Calculated properties

According to DFT-HSE06, Rh3IrYCa (R3m, #160) has a density of states within about 0.4 eV of the Fermi energy of 0.568 states/eV per atom, a largest normal-mode wavenumber at the simulation cell's Brillouin-zone center of 252.8 1/cm and an alloy formation enthalpy from the F-43m parent compounds CaYIr4 and CaYRh4 of -7.035 meV/atom.